Computed values

crystal  system  method  remark  binding energy of occupied level 12 (counted from the highest, with levels of like energy grouped) [eV]  binding energy of occupied level 13 (counted from the highest, with levels of like energy grouped) [eV]  binding energy of occupied level 14 (counted from the highest, with levels of like energy grouped) [eV]
gaseous GeCl2(OH)2  name: dichlorodihydroxygermane  G0W0@ωB97X-D3(BJ)//ωB97X-D3(BJ)  not checked against measurements  25.3  26.0  31.9